| compound | symmetry | case | theory | ΔV/V_0 [%] |
|---|---|---|---|---|
| hexagonal Ti3ZrBi2P2 | P-6m2 | pressure: 2.5 GPa | r2SCAN | -2.135 |
| tetragonal MnNi5Ga4 | P4/mmm | pressure: 10 GPa | r2SCAN | -5.108 |
| RuCoSi4 | R-3m | at 5 GPa | r2SCAN | -2.437 |
| tetragonal Pd6Si | P4/mmm | pressure: 4 GPa | r2SCAN | -2.101 |
| tetragonal SrAu2Ga2 | P4/nmm | pressure: 2 GPa | r2SCAN | -2.371 |
| tetragonal perovskite strontium zirconate | - | pressure: 3 GPa | r2SCAN | -1.817 |
| trigonal Co7Ni2Cu | P3m1 | pressure: 12 GPa | PBEsol | -4.581 |
| rhombohedral BaMgAgGa | R3m | pressure: 6 GPa | r2SCAN | -12.24 |
| ZrSnSe2S2 | P-4 | at 4.5 GPa | r2SCAN | -17.56 |
| In4Al3As4P3 | R3m | at 6 GPa | r2SCAN | -7.079 |
| monoclinic C8H7Cl4N2O2 | P21/m | pressure: 4.5 GPa | r²SCAN+D3(BJ) | -14.48 |
| tetragonal WFeNi6 | P4/mmm | pressure: 7.5 GPa | PBEsol | -2.860 |
| WCrO6 | P4/nmm | at 15 GPa | r2SCAN | -13.08 |
| NiAs-type BaO | P63/mmc | at 12 GPa | HSE06 | -11.68 |
| trigonal NaCrSe2 | P-3m1 | pressure: 4.5 GPa | PBEsol | -6.968 |
| trigonal Sn2ZrS4Te2 | P-3m1 | pressure: 8 GPa | r²SCAN+rVV10 | -14.73 |
| trigonal Hg2ZnSeTe2 | P3m1 | pressure: 2 GPa | r2SCAN | -4.040 |
| tetragonal Ti5WMn4 | P4/mmm | pressure: 4 GPa | r2SCAN | -1.990 |
| tetragonal ditungsten boride (W2B) | I4/mcm | pressure: 6 GPa | r2SCAN | -1.662 |
| trigonal TaSn3S2Se6 | P3m1 | pressure: 3 GPa | r²SCAN+D3(BJ) | -7.185 |
| trigonal NbW3S3Se5 | P3m1 | pressure: 3 GPa | r²SCAN+D3(BJ) | -5.048 |
| trigonal MoReS3Se | P3m1 | pressure: 4 GPa | rev-vdW-DF2 | -7.088 |
| 3R-niobium disulfide | - | pressure: 2 GPa | r²SCAN+D3(BJ) | -3.946 |
| α-Zn3P2 | P42/nmc | at 5 GPa | r2SCAN | -5.675 |